Computed values

* an adlayer of CN on Ru(10-15), 1.35 nm² cell: r2SCAN+rVV10//rev-vdW-DF2 (remark: the surface itself rearranges) integral formation energy per adsorbate at 11.8 nm⁻² coverage, vs. CH4(g), NH3(g) and H2(g) 2.42 eV, integral formation energy per adsorbate at 14.8 nm⁻² coverage, vs. CH4(g), NH3(g) and H2(g) 2.80 eV, integral formation energy per adsorbate at 15.5 nm⁻² coverage, vs. CH4(g), NH3(g) and H2(g) 2.86 eV
* cyclopentadienyl (Cp) adlayer on Al/Ni-terminated NiAl(110), supercell area of 1.64 nm²: r2SCAN+rVV10//rev-vdW-DF2 (remark: not checked against measurements; at best metastable in rev-vdW-DF2) average formation energy per adsorbate at a coverage of 4.9 nm⁻², relative to gas-phase CH4 and H2 6.83 eV